Calculated properties

Ba2AmZrO6 [P4/mmm, no. 123] by r²SCAN => net magnetic moment μ 0.00 μ_B/atom